First-principles data

Crystal	Space group	Case	Theory	²⁷Al C_Q [MHz]	η_EFG	Voronoi spin population of the atom [electrons]	s-orbital spin population in the atom's PAW sphere [electrons]	p-orbital spin population in the atom's PAW sphere [electrons]	d-orbital spin population in the atom's PAW sphere [electrons]
alpha-aluminum oxide	R-3c, #167	Re_{Al} defect, charge -1, spin 1/2, about C1 symmetry, nucleus: Al with 6 O at 1.85 to 2.00 Å, 3.55 Å from the atom with the most spin	HSE06	-5.40	0.32	0.004	0.002	0.002	0.001
aluminum nitride	-	C_{N}-Zr_{Al} pair, charge +1, spin 1/2, about C3v symmetry, nucleus: Al with 3 N at 1.87 to 1.89 Å and 1 C at 1.97 Å, 1.97 Å from the atom with the most spin, mean of 3 alike	HSE06	2.81	0.42	0.006	-0.003	-0.002	0.005